HSE06@PBE gives a two-dimensional crystal of BiSbS₃ a conduction band minimum below the vacuum level of 4.92 eV.
DFT (PBEsol) gives a two-dimensional crystal of Ga₃TeSeS (+0.75% equibiaxial in-plane strain) a conduction band minimum below the vacuum level of 4.07 eV.
DFT-LDA predicts that a two-dimensional crystal of GeSe has a conduction band minimum below the vacuum level of 3.60 eV.
DFT (PBEsol) predicts that a two-dimensional crystal of SnPb₃S₂Se₂ (remark: doubtful) has a conduction band minimum below the vacuum level of 3.18 eV.